HfZr2Zn3 (space group P4/mmm), neutral Zr-on-Hf antisite, 24-atom cell, from the pure elements | HSE (remark: doubtful: it includes the strain energy of another functional's geometry) | energy of formation -0.20 eV
monoclinic ordered Ga0.5Al0.25In0.25P0.75As0.25 (space group Cm) | GFN1-xTB (tight binding) | modulus of rigidity (Hill average) 32.09 GPa | Young's modulus E in the Hill approximation 83.49 GPa | Poisson's ratio (Voigt–Reuss–Hill average) 0.301 | Vickers hardness (empirical model) 4.845 GPa | longitudinal sound velocity vl (polycrystalline) 5.271 km s⁻¹ | S-wave velocity of the polycrystalline material 2.813 km s⁻¹
monoclinic CrPS3Te (space group C2/m), 2D form, 2L | DFT-LDA (remark: doubtful) | hole eff. mass (directional harmonic avg.) 2.226 m₀
monoclinic Sc2Te3 (space group P21/m), (0 1 0) surface plane, 10.1 Å thick | GGA-PBEsol | ionization potential 5.15 eV